Computed values

Calculations on the gas-phase dissociative ionization e⁻ + WCl5(C2H4) → WCl4(C2H4) + Cl⁺ + 2 e⁻ with B2GP-PLYP-D3(BJ)//ωB97X-D3(BJ) (remark: not checked against measurements; a ground state's spin is unsure) yield a thermochemical threshold at 0 K of 15.41 eV.
With detailed balance with unit sticking on rev-vdW-DF2, we obtain for cyclo[CH(CH2CH3)CH2CH2CH2CH2] adsorbed on Si-terminated IrSi(011) (axes b < a < c) (remark: this method missed its lab check on binding energies) a log₁₀ of the desorption rate coefficient in s⁻¹ at 200 °C of 10.0, a log₁₀ of the desorption rate coefficient in s⁻¹ at 300 °C of 11.2 and a log₁₀ of the desorption rate coefficient in s⁻¹ at 400 °C of 11.9.
With r²SCAN on PBEsol geometries, we obtain for a random distribution of Pt on the Si sublattice of Pt1 Si1 (Pnma) (Si-site fraction 6%, overall site fraction 3.0/100) (remark: the perfect host distorts too) a g(E_F), electronic density of states per atom at the Fermi level of 0.23 states/(eV atom).
With RPBE//rev-vdW-DF2, we obtain for direct dissociation of SiC* to adsorbed C and adsorbed Si over Rh(111) (remark: not checked against measurements) a ΔE_r (each adsorbed species calculated separately) of -0.39 eV.
Calculations on an O atom (bonded to 4 In; 2.89 Å from the defect) at an O vacancy holding two H (charge 0; as two H on metals; the missing O was bonded to 2 In and 2 Ga; nearest metals Ga at 2.1 Å, In at 2.1 Å, Ga at 2.2 Å, In at 2.5 Å and Ga at 3.3 Å) in amorphous indium-gallium oxide (3:1 In:Ga) with LAK on r²SCAN geometries (remark: such values missed their lab check; a learned potential made the glass) yield a C_Q(¹⁷O) of 1.80 MHz.
Calculations on zinc blende Al0.83Sc0.17N with In on 8.33% of the cation sites (stress-free, one quasi-random Al36Sc8In4N48 cell) with LDA (remark: not checked against measurements) yield a lattice parameter a of 4.466 Å.
With ωB97M-V/SMD//B3LYP-D4, we obtain for the Ge-Ge bond-breaking attack of HF2⁻(aq) on the GeH2F-GeH3 cluster model of germanium (1 M etchant, 3 more waters treated explicitly, associative channel) (remark: this method missed its lab check; the change with temperature is unreliable; ωB97M-V's barriers for Ge and SiGe are far above those from measured etch rates) a largest free energy barrier at 80 °C measured from the reactants or any preceding minimum of 140.0 kJ mol⁻¹ and a base-10 logarithm of the per-bond Eyring rate in s⁻¹ at 80 °C and an etchant concentration of 1 mol L⁻¹ of -7.8.
Calculations on the Pt_{Si} defect in β-Si3N4 (P6_3/m) (charge -3, spin 1/2, about C1 symmetry, nucleus: Si with 4 N at 1.70 to 1.76 Å, 2.84 Å from the atom with the most spin) with HSE06 yield a Voronoi spin population of the atom of 0.018 electrons, a l = 0 projected spin population in the atom's PAW sphere of -0.001 electrons and an integrated d spin density inside the atomic PAW sphere of 0.003 electrons.
With ωB97M-V/SMD//B3LYP-D4, we obtain for the intermediate in the aqueous cleavage of the Si-N bond of Si(NHSiH3)3-NH2 (a cluster model of silicon nitride) by HF2⁻ with NH4⁺ (3 further explicit waters, etchant at 1 mol/L, its parts already together, associative path; at this point: adduct) a Wiberg bond index of the Si–N bond to the leaving group of 0.46, a partial charge on the central Si from IAO population analysis of 1.73 e, an IAO atomic charge on the departing N atom of -0.78 e and a Wiberg bond index (WBI) for the new Si-F bond of 0.43.
Calculations on the band of the umbrella of SiH3 bonded to Si (2 modes per cell) at the reacting site after the step Si2H6(g) → SiH3* + SiH3* (at the two atoms of one dimer (bare Si and bare Si)) on Si(001)-(2×1) surface terminated with hydrogen except at the reaction site (simulation cell of 2.4 nm²) with r²SCAN+rVV10 (remark: the product may have lower forms) yield a position of the band's lowest-lying mode in the harmonic approximation of 850 1/cm, a maximum harmonic wavenumber among the band's modes of 866 1/cm, a harmonic vibrational frequency for an electric field normal to the surface of 866 1/cm and an ω_harm (E ∥ surface) of 850 1/cm.
With RPBE//rev-vdW-DF2, we obtain for the reaction Cu(acac)2* → Cu(CH3C(O)CHC(CH2)O)(acac)* + H* on Al-terminated θ-CuAl2(001) precovered with 2.7 CH3CH(CH2)CH3 per nm² (1.83 nm² cell, acac: acetylacetonate) (remark: the surface itself rearranges; it may split as it lands; the search may have missed a lower arrangement of the layer) an activation energy (E_a) relative to the adsorbed reactant state of 1.16 eV.
Calculations on gaseous Ni(OH)2 (name: dihydroxonickel) with ωB97M-V//ωB97X-D3(BJ) yield a positive-ion energy change on relaxing from the neutral's geometry of -0.31 eV and a change in anion energy upon geometry optimization from the neutral structure of -0.23 eV.
With r²SCAN, we obtain for an O atom (bonded to 2 In and 2 Zn; 2.94 Å from the defect) at interstitial H (charge +1; as a hydroxyl; nearest metals Zn at 2.4 Å, In at 2.6 Å, In at 2.6 Å, Ga at 2.9 Å and Ga at 3.0 Å) in amorphous oxide with a metal composition of In:Ga:Zn = 1:2:1 (remark: such values missed their lab check; a learned potential made the glass) a C_Q(¹⁷O) of 1.86 MHz and a quadrupolar asymmetry parameter η_Q of 0.87.
With r²SCAN+rVV10 with HSE06 band edges, we obtain for the Se_{S} defect in 3R-MoS2 (R3m) (Wyckoff site 3a, coordination number 3 with Mo ligands, mean distance 2.40 Å, optimal growth conditions for this dopant, elemental-referenced chemical potentials 0 eV (Se) and -0.35 eV (S)) (remark: not checked against measurements) a formation energy in the 0 charge state with the Fermi level at the valence band maximum of 0.02 eV and a midgap formation energy of 0.02 eV.
Calculations on an isolated neutral Y–Ba atom pair (lowest-lying state found, taken as positive with the positive pole at Ba) with scalar-relativistic r²SCAN yield a permanent dipole moment (PDM) at R = 1.4 Å of 0.46 D, a permanent dipole moment (PDM) at R = 1.5 Å of 0.51 D, a permanent dipole moment (PDM) at R = 1.6 Å of 0.63 D, a permanent dipole moment (PDM) at R = 1.8 Å of 0.61 D, a permanent dipole moment (PDM) at R = 2 Å of 1.06 D and a permanent dipole moment (PDM) at R = 2.2 Å of 2.09 D.
With PBEsol, we obtain for Co on the Si site at the Si-terminated CoSi2(111)/Si-terminated 3C-SiC(111) coincidence interface (1 antisite/1.10 nm², 9:13 surface-cell match, twist angle 13.9°, strain in SiC of 1.5% and 1.5%) (remark: not checked against measurements; an idealized interface, with no sites tried inside the SiC) a segregation energy at the most stable site, relative to a substitutional site in bulk CoSi2 (negative = favorable segregation) of -0.18 eV.